First-principles data

We ran DFT (r2SCAN) on the (10-10) surface of C40 NbSi2 in P6222 and found that its electron work function is 3.95 eV. In the lab, NbSi2 (P6222) shows a work function of 4.18 eV (298 K).